Compound; Symmetry; Case; Theory; DP constant for holes [eV]
Ag6 Ge4 P12 S1 Si6; I-43m, no. 217; temperature: 900, bands: hse06, carriers: holes, doping: 19; strained cells' levels (r²SCAN, without spin-orbit coupling); 0.8